compound	symmetry	case	method	result
tetragonal Ca2MgPbGe2	P-4m2	(110) plane strained biaxially by +2.4%, remaining dimensions unchanged	GGA-PBE	energy difference ΔE with respect to the unstrained lattice 8.796 meV/atom; mean in-plane stress (negative in compression) 1.928 GPa
cubic WS3	Pm-3m	(111) plane strained biaxially by +2.4%, remaining dimensions unchanged	rev-vdW-DF2	energy difference ΔE with respect to the unstrained lattice 18.80 meV/atom; mean in-plane stress (negative in compression) 4.688 GPa
rock-salt ZnO	Fm-3m	+1.5% shear strain between [110] and [001]	r2SCAN meta-GGA	energy difference ΔE with respect to the unstrained lattice 0.788 meV/atom; shearing stress (τ) 1.417 GPa
ZrNbRu2Si2	Pm	+2% uniaxial strain along [100], other dimensions held	PET-MAD-S 1.6 (machine-learned potential)	energy difference ΔE with respect to the unstrained lattice 5.987 meV/atom; stress along the uniaxial loading direction (positive for tension) 6.215 GPa